Calculated properties

TiN(111) with a full layer of O in place of the next N layer, with adsorbed CF$_{4}$, coverage 1.08 per nm², intact | r²SCAN+rVV10 (remark: an idealized termination) | net Bader charge on the adsorbate: -0.01 e | work function change on adsorption: -0.02 eV
RuF₃ adsorbed on the Al-terminated RuAl(100) surface pre-covered by 4.7 I nm⁻², supercell area of 1.07 nm² | rev-vdW-DF2 | net Bader charge on the adsorbate: -2.32 e | work function change on adsorption: 0.17 eV | highest harmonic wavenumber of the adsorbate: 465 cm-1
Sn(OtBu)4 adsorbed on α-cristobalite SiO2(101) with 4.9 single silanols per nm², coverage 0.61 per nm², intact | r²SCAN+rVV10 | net Bader charge on the adsorbate: 0.08 e | vacuum level shift on adsorption: -0.89 eV
RuCp2 adsorbed on bare α-Al2O3(0001), coverage 0.73 per nm², intact | r²SCAN+rVV10 | net Bader charge on the adsorbate: 0.07 e | vacuum level shift on adsorption: -0.90 eV
Si(nPr)(OMe)3 adsorbed on bare W(110), coverage 0.67 per nm², intact | r²SCAN+rVV10 (remark: partly dissociated, with a bond stretched by over 18%; at best metastable, as a reacted form is lower in r2SCAN+rVV10) | net Bader charge on the adsorbate: -0.92 e | work function change on adsorption: -1.21 eV
F adatom on clean rutile GeO$_{2}$(110), coverage 0.93 per nm² | r²SCAN+rVV10 (remark: a self-trapped state could be lower; the gap nearly closes, so it's sensitive to the cell and method) | net Bader charge on the adsorbate: -0.71 e | vacuum level shift on adsorption: 0.39 eV | magnitude of the adsorbate's Hirshfeld spin moment: 0.00 μB
adsorption of CF$_{2}$ on Ta-terminated θ-TaN(0001) (bare), coverage 1.12 per nm², intact | r²SCAN+rVV10 (remark: the surface is metastable, as it has a lower form; at best metastable, as a reacted form is lower in r2SCAN+rVV10) | net Bader charge on the adsorbate: -1.29 e | work function change on adsorption: -0.09 eV
HCl adsorbed on bare tetragonal SrTiO3(001), TiO2-ended, coverage 0.83 per nm², intact | r²SCAN+rVV10 (remark: the real surface's reconstruction is left out; at best metastable, as a reacted form is lower in r2SCAN+rVV10) | net Bader charge on the adsorbate: -0.01 e | vacuum level shift on adsorption: -0.31 eV